Within HSE (33% exact exchange) defect energies in mass action, SnO:Li (N_Li = 10^18.7 cm⁻³, T_growth = 520 °C, anion share = 1) is found to have a log₁₀(p/cm⁻³) of 18.59, a compensating charge density (log10 of the value in cm⁻³) of 13.05, a log10 of the solubility limit in cm⁻³ of 19.30 and a thermodynamic supersaturation of -0.147 eV. Within VASP (PBEsol with hybrid band edges), Si, doped with 10^20.12 cm⁻³ Ga and 10^20 cm⁻³ Sn, grown at 1200 °C is found to have a log₁₀(p/cm⁻³) of 20.12, a log10 of the solubility limit in cm⁻³ of 20.04 and a thermodynamic supersaturation of 0.0447 eV. Within our DFT code (r2SCAN), GaP:Mg (N_Mg = 10^18.5 cm⁻³, T_growth = 800 °C, anion share = 0.5) is found to have a log₁₀(p/cm⁻³) of 18.41, an acceptor ionization energy of 0.0392 eV, a compensating charge density (log10 of the value in cm⁻³) of 12.62 and a thermodynamic supersaturation of -0.0335 eV. Within HSE (25% exact exchange in Si, 33% in Ge) defect energies with mass action, Si:B (N_B = 10^20.41 cm⁻³, T_growth = 1200 °C) is found to have a log₁₀(p/cm⁻³) of 20.41 and a thermodynamic supersaturation of 0.426 eV. Within VASP (PBEsol), 10^20.7 cm⁻³ Ga-doped Ge after growth at 900 °C in 10^−2.5 bar of hydrogen followed by an anneal at 400 °C is found to have a log₁₀(p/cm⁻³) of 20.70, an acceptor ionization energy of 0.00790 eV and a log10 of the solubility limit in cm⁻³ of 20.96. Within VASP (PBEsol with hybrid band edges), Ge with 30% Si, doped with 10^20.35 cm⁻³ Ga, grown at 700 °C is found to have a log₁₀(p/cm⁻³) of 20.35 and an acceptor ionization energy of 0.0186 eV. Within VASP (PBEsol with hybrid band edges), sulfur-doped CuBr with a dopant concentration of 10^17 cm⁻³, grown at 350 °C with anion share 0.4 and a hydrogen partial pressure of 10^0 bar (remark: hydrogen from H2 or its compound with the anion, whichever gives it the lower chemical potential) is found to have a log₁₀(p/cm⁻³) of 15.76, a compensating charge density (log10 of the value in cm⁻³) of 20.02, a log10 of the solubility limit in cm⁻³ of 20.36 and a thermodynamic supersaturation of -0.577 eV. Within VASP (PBEsol with hybrid band edges), the 4H polytype of SiC containing 10^20.7 Al atoms/cm³ and 10^19.8 Ge atoms/cm³ as dopants after growth at 2075 °C with anion share 0.9 is found to have a log₁₀(p/cm⁻³) of 18.30, a log10 of the solubility limit in cm⁻³ of 20.19 and a thermodynamic supersaturation of 0.383 eV. 400 °C-annealed GaAs with an AlAs content of 25% and beryllium doping of 10^18.35 cm⁻³ (growth conditions: 400 °C, anion share 1, 10^−1 bar hydrogen) was studied in HSE (33% exact exchange) defect energies in mass action, where its log₁₀(p/cm⁻³) equals 18.11 and its thermodynamic supersaturation equals 0.379 eV. WS2:Nb (N_Nb = 10^20.7 cm⁻³, T_growth = 1100 °C, anion share = 0.95) was studied in our DFT code (r2SCAN), where its log₁₀(p/cm⁻³) equals 20.70, its acceptor ionization energy equals 0.110 eV, its log10 of the solubility limit in cm⁻³ equals 20.78 and its thermodynamic supersaturation equals -0.0643 eV. MoSe2, doped with 10^20.7 cm⁻³ Nb, grown at 900 °C with anion share 0.65 was studied in VASP (PBEsol), where its log₁₀(p/cm⁻³) equals 20.70, its log10 of the solubility limit in cm⁻³ equals 21.04 and its thermodynamic supersaturation equals -0.224 eV. Within VASP (PBEsol with hybrid band edges), aluminum-doped 4H-SiC with a doping concentration of 10^20.26 cm⁻³, annealed at 1200 °C after growth at 1700 °C, an anion share of 1 and a hydrogen pressure of 10^−1 bar (remark: hydrogen from H2 or its compound with the anion, whichever gives it the lower chemical potential) is found to have a log₁₀(p/cm⁻³) of 17.63, a compensating charge density (log10 of the value in cm⁻³) of 18.46 and a thermodynamic supersaturation of 0.388 eV. Si:B (N_B = 10^19.4 cm⁻³, T_growth = 1200 °C) was studied in our DFT code (r2SCAN), where its log₁₀(p/cm⁻³) equals 19.40, its acceptor ionization energy equals 0.0274 eV and its thermodynamic supersaturation equals -0.300 eV. ZnTe, doped with 10^18.9 cm⁻³ P and 10^19.5 cm⁻³ S, grown at 800 °C with anion share 0.9 was studied in VASP (PBEsol with hybrid band edges), where its log₁₀(p/cm⁻³) equals 18.90, its compensating charge density (log10 of the value in cm⁻³) equals 16.43, its log10 of the solubility limit in cm⁻³ equals 18.30 and its thermodynamic supersaturation equals 0.267 eV. Within our DFT code (r2SCAN), GaSe:Cd (N_Cd = 10^17.55 cm⁻³, T_growth = 900 °C, anion share = 1) is found to have a log₁₀(p/cm⁻³) of 17.14, a log10 of the solubility limit in cm⁻³ of 18.03 and a thermodynamic supersaturation of -0.160 eV. Within HSE (33% exact exchange) defect energies in mass action, GaAs:Mg (N_Mg = 10^18.3 cm⁻³, T_growth = 800 °C, anion share = 0.9) is found to have a log₁₀(p/cm⁻³) of 18.29 and a compensating charge density (log10 of the value in cm⁻³) of 16.49. Within our DFT code (r2SCAN), InSe–GaSe mixed crystal with 20% GaSe and Cd impurities at a density of 10^17 cm⁻³ (growth conditions: 500 °C, anion share 1) is found to have a log₁₀(p/cm⁻³) of 16.92, a compensating charge density (log10 of the value in cm⁻³) of 12.72 and a thermodynamic supersaturation of 0.0692 eV. silicon–germanium with 25% germanium content, grown at 600 °C and doped with gallium to 10^19.5 atoms/cm³ was studied in our DFT code (r2SCAN), where its log₁₀(p/cm⁻³) equals 19.50, its acceptor ionization energy equals 0.0320 eV and its thermodynamic supersaturation equals -0.152 eV. Within VASP (PBEsol with hybrid band edges), BP grown in a hydrogen ambient (10^−1 bar, 1100 °C, anion share 0.5) with Be at a doping level of 10^19.65 cm⁻³ and given a post-growth anneal at 700 °C is found to have a log₁₀(p/cm⁻³) of 19.64, a compensating charge density (log10 of the value in cm⁻³) of 17.46, a log10 of the solubility limit in cm⁻³ of 18.90 and a thermodynamic supersaturation of 0.421 eV. Within HSE (33% exact exchange) defect energies in mass action, SnS–SnSe mixed crystal with 10% SnSe and Na impurities at a density of 10^17.8 cm⁻³ (growth conditions: 300 °C, anion share 0.85) is found to have a log₁₀(p/cm⁻³) of 18.04 and a thermodynamic supersaturation of -0.256 eV. ZnTe–CdTe mixed crystal with 35% CdTe and As impurities at a density of 10^17.8 cm⁻³ (growth conditions: 800 °C, anion share 0.6) was studied in HSE (33% exact exchange) defect energies in mass action, where its log₁₀(p/cm⁻³) equals 17.63, its compensating charge density (log10 of the value in cm⁻³) equals 12.73 and its thermodynamic supersaturation equals -0.303 eV. Within our DFT code (r2SCAN), 4H-SiC, doped with 10^20.3 cm⁻³ Al, grown at 2200 °C with anion share 0.9 and 10^−1 bar of hydrogen (remark: hydrogen from H2 or its compound with the anion, whichever gives it the lower chemical potential) is found to have a log₁₀(p/cm⁻³) of 20.11, a compensating charge density (log10 of the value in cm⁻³) of 16.2 and a thermodynamic supersaturation of -0.344 eV. Within our DFT code (r2SCAN), a diamond (C) crystal grown at a temperature of 1700 °C with 10^20.15 boron atoms per cubic centimeter is found to have a log₁₀(p/cm⁻³) of 20.15, a log10 of the solubility limit in cm⁻³ of 20.28 and a thermodynamic supersaturation of -0.108 eV. GaAs:Be (N_Be = 10^18.1 cm⁻³, T_growth = 675 °C, anion share = 0.5) was studied in VASP (PBEsol), where its log₁₀(p/cm⁻³) equals 18.08, its acceptor ionization energy equals 0.0202 eV and its thermodynamic supersaturation equals -0.911 eV.